Simulation summary

Crystal & Symmetry & Case & Theory & Result \\
\hline
HfPt$_{2}$Ni & P4/mmm & - & r2SCAN & lattice constant a 3.937 Å; lattice constant c 3.879 Å; density 17.33 g/cm³; mean distance to the nearest neighbour 2.763 Å; mean distance from Hf to its 12 nearest neighbours 2.770 Å \\
Cu5Ga & Cmmm & +1% biaxial strain in the (001) plane & LDA & density of states within about 0.2 eV of the Fermi level 0.313 states/eV per atom \\
RuPt$_{3}$Cu$_{2}$Al$_{6}$ & I4mm & - & PBEsol & volume 13.6 Å³ per atom \\
LiSb3O4Cl2 & Amm2 & +3% biaxial strain in the (100) plane & PBEsol & calculated smallest direct gap 2.413 eV \\